[PBEsol+D3] sc As: density of states within about 0.2 eV of the Fermi level = 0.437 states/eV per atom
[DFT (PBEsol)] rhombohedral LaVO₃ (#167): density of states within about 0.2 eV of the Fermi level = 0.564 states/eV per atom, spin polarisation near the Fermi level = 94.22 %, largest spin moment on one atom = 1.713 μB [measured: LaVO3 (phase not stated): ordered moment = 1.3 μB (for V, C-type antiferromagnetic phase, approximate)]
[DFT (PBE)] Pt2GeSi (Pmc21): density of states within about 0.2 eV of the Fermi level = 0.232 states/eV per atom
[WC] HfZrSe₂Te₂, sheet: density of states within about 0.2 eV of the Fermi level = 0.166 states/eV per atom
[DFT (PBE)] tetragonal Ag₂CuAl (#123), at p = 8 GPa: density of states within about 0.2 eV of the Fermi level = 0.278 states/eV per atom, mean Fermi velocity = 11.10 10⁵ m/s
[GFN1-xTB (tight binding)] trigonal WNbSSe₃ (#156): density of states within about 0.2 eV of the Fermi level = 0.798 states/eV per atom
[DFT (PBEsol)] tetragonal AgCuSn (#139): density of states within about 0.2 eV of the Fermi level = 0.332 states/eV per atom
[DFT (PBEsol)] RuIr4Co3 (P2), +4.5% shear strain between [001] and [010]: density of states within about 0.2 eV of the Fermi level = 1.282 states/eV per atom, spin polarisation near the Fermi level = 3.46 %, largest spin moment on one atom = 1.191 μB, energy relative to the unstrained cell = 16.59 meV/atom, shear stress = 9.261 GPa